Simulation summary

According to SevenNet-0 (machine-learned potential), Co2Ag2Ir3 (space group Cm) (+0.8% biaxial strain in the (001) plane) (remark: doubtful: it relaxed to a cell whose proportions differ from the given one's by over 8%) has a volume of 14.7 Å³ per atom. According to HSE06, SmMnGe (space group P4/nmm) has a net magnetic moment μ of 3.49 μB per atom. According to PBEsol, AgPt3Zn2 (space group No. 123) has a density of states N(E) averaged over approximately EF ± 0.2 eV of 0.291 states/eV per atom, a GH of 63.81 GPa, a Young's modulus (Voigt–Reuss–Hill average) of 172.9 GPa, an elastic modulus C11 of 317.9 GPa, an elastic modulus C12 of 110.6 GPa and an elastic modulus C13 of 176.3 GPa. According to WC, AgAl4Co3 (space group No. 123) has a density of states N(E) averaged over approximately EF ± 0.2 eV of 0.499 states/eV per atom. According to r²SCAN, CuNi4Se8 (space group No. 216) (remark: doubtful: the cells may be in different spin or electronic states, so their differences needn't come from the stated change) has a volume of 19.1 Å³ per atom. At the r2SCAN+rVV10 level, PtZrTiSe6 (space group Cm) (remark: doubtful) shows an average electron effective mass of 0.71 mₑ. According to AK13, ordered Cd0.8Zn0.2O (space group No. 160) has a photon energy at which the absorption coefficient reaches 10 μm⁻¹ of 2.576 eV, a 589 nm reflectivity of 12.15 %, an index of refraction at 589 nm of 1.977, a k (589 nm) of 0.372, an index of refraction at 193 nm of 1.718 and a k (193 nm) of 0.533. At the HSE06+D3(BJ) level, C13H6F4O4Te (space group No. 19) shows an average electron effective mass of 4.14 mₑ. At the WC level, Zr2GeC MAX phase (space group P63/mmc) (+1.5% biaxial strain in the (0001) plane) shows a density of states N(E) averaged over approximately EF ± 0.2 eV of 0.387 states/eV per atom. According to HSE06, Br5CaTi (space group No. 15) has a formation energy from the elements of -1.77 eV per atom. At the r²SCAN level, BaIr2Cd5 (space group Immm) (on the lattice of BaIr2In5) shows a density of states N(E) averaged over approximately EF ± 0.2 eV of 0.410 states/eV per atom. At the r2SCAN-L level, ordered KAl0.5Ga0.5Se2 (space group No. 1) shows an average electron effective mass of 0.35 mₑ. According to SCAN+rVV10, RaMgBiH (space group P3m1) has a reciprocal of the direction-averaged inverse hole effective mass of 0.313 mₑ. At the r²SCAN level, NpPt (space group Cmcm) (+3% biaxial strain in the (001) plane, other dimensions held) shows a net magnetic moment μ of 2.10 μB per atom. At the MACE-MPA-0 (machine-learned potential) level, Sr2IrCd2 (space group C2/m) shows a min. optical phonon freq. at Γ (imag. as negative) of 33.79 cm-1. According to r²SCAN, NiO3Sc (space group No. 167) has a volume of 9.7 Å³ per atom.